Compound, Space group, Case, Method, Result
W2Bi3SbO12, "P1, #1", "temperature: 900, doping: 19", r2SCAN, "conductivity effective mass m*c for 10¹⁹ cm⁻³ n-type doping at 900 K 1.54 m_0; electron Fermi-surface complexity factor (carrier density 10¹⁹ cm⁻³, T = 900 K) 1.2; peak thermoelectric power factor (PF) for electrons at 900 K with a constant relaxation time of 10 fs 27.0 μW/(cm K²); maximum n-type power factor along the best axis at 900 K (τ = 10 fs) 51.1 μW/(cm K²); n-type power factor anisotropy at 900 K (best-axis peak over worst-axis value at the same doping) 240.6; hole conductivity effective mass at 900 K and a carrier concentration of 10¹⁹ cm⁻³ 8.13 m_0"
Ga4CdSb4S, "R3m, #160", "temperature: 900, doping: 19", r²SCAN with spin-orbit coupling, "conductivity effective mass m*c for 10¹⁹ cm⁻³ n-type doping at 900 K 0.16 m_0; peak thermoelectric power factor (PF) for electrons at 900 K with a constant relaxation time of 10 fs 37.2 μW/(cm K²); maximum n-type power factor along the best axis at 900 K (τ = 10 fs) 42.7 μW/(cm K²); hole conductivity effective mass at 900 K and a carrier concentration of 10¹⁹ cm⁻³ 0.37 m_0; maximum p-type power factor at 900 K (τ = 10 fs) 15.6 μW/(cm K²); (S²σ)_max for hole doping along the highest-PF axis (CRTA, τ = 10 fs, T = 900 K) 21.3 μW/(cm K²)"